LDA run on matlockite-type BiOCl, 2D sheet, 2 ML finished: electron affinity (EA) = 5.16 eV
r2SCAN run on hexagonal ReB2 in P63/mmc, substitutional phosphorus impurity at the boron site, 25% P doping finished: density of states within about 0.4 eV of the Fermi energy = 0.309 states/eV per atom
r2SCAN run on SnSSe in P21/m, 2D sheet, 2 ML finished: computed Eg (direct) = 1.262 eV
PBE+D3(BJ) run on GaAs (gallium arsenide) finished: K0 = 67 GPa [experiment: bulk modulus 74.8 GPa (single crystal, 300 K, from single-crystal elastic constants)]
PBEsol run on intermetallic Ni2CuZn3 in P4/mmm finished: length of lattice vector a = 2.676 angstrom, c lattice constant = 9.895 angstrom, ρ_calc = 8.837 g/cm3, average nearest-neighbour interatomic distance = 2.496 angstrom, shortest interatomic distance d_min = 2.482 angstrom
r2SCAN run on ScAl4InN6 (scandium aluminum indium nitride) in C2/m finished: CBM effective mass = 0.60 m_0
PBEsol+U run on rutile MnF2(001), 9.9-Å-thick slab (remark: not the ground state) finished: E_vac − E_VBM = 5.43 eV
SevenNet-l3i5 (machine-learned potential) run on InAlPAs in R3m finished: atomic volume = 24.7 Å3/atom
PBE run on white tin (Sn), (110) face, 4.2-Å-thick slab finished: vacuum work function = 4.39 eV [experiment: Sn (I41/amd): work function 4.38 eV (clean surface in vacuum)]
LDA run on δ′-NbN in P63/mmc, (10-10) surface, 10.1 Å film finished: vacuum work function = 4.31 eV [experiment: NbN (phase not stated): work function 3.92 eV]
PBEsol run on PbSi2C3 in P63mc finished: computed largest gap near EF = 0.416 eV, computed highest occupied to lowest unoccupied eigenvalue gap = 0.416 eV
PET-OMat-S+D3(BJ) (machine-learned potential) run on In2Al3P4As in R3m finished: E_form = -0.37 eV atom⁻¹
PBE run on chalcopyrite CdGeAs2 in I-42d finished: K0 = 53 GPa [experiment: bulk modulus 69.7 GPa]
PW91 run on intermetallic NiCu2(110) in Immm, 10.2-Å-thick slab (remark: doubtful) finished: density of states within about 0.2 eV of the Fermi energy = 0.660 states/eV per atom
PBE+D3(BJ) run on BiSbSeTe2 in R3m, 2D sheet, 3 ML finished: energy of cleavage = 0.45 J m-2
r2SCAN run on ZrTiSi2 (zirconium titanium silicide) in Pmc21, (010) face, 15.4-Å-thick slab finished: vacuum work function = 3.76 eV